Calculated properties

The band of the skeletal bend at CH bonded to two C and O (mixed with the skeletal bend at Hf bonded to five O; rock of CH3 bonded to C; the higher in wavenumber of 2 such; 4 modes per cell) at the reacting site after the step O-H* + Hf(OiPr)4 → O-Hf(OiPr)3* + iPrOH on α-cristobalite SiO₂(101) slab bearing 4.9 single silanols (≡Si-OH) per square nanometer of surface (cell covering 1.6 square nanometres) was studied in r²SCAN+rVV10 (remark: not checked against measurements; the product may have lower forms), where its IR intensity per cell with the field normal to the surface equals 25 km/mol.